{"compound": "Ba16Hf7TiO32", "space_group": "P4/mmm", "method": "PBE0", "density [g/cm³]": 7.21, "energy above competing phases [meV/atom]": 7}
{"compound": "SrCuScTe3", "space_group": "Cmcm, No. 63", "method": "HSE06+D3", "volume [Å³ per atom]": 25.9}